Simulation summary

Ti at the Σ13 (510)[001] symmetric tilt grain boundary in fcc Al, Γ = 1/1.22 atoms/nm² by r2SCAN meta-GGA (remark: this method missed its lab check; may depend on the cell's size) -> min E_seg vs. substitutional solute in bulk Al (E_seg < 0: segregation favored) -0.16 eV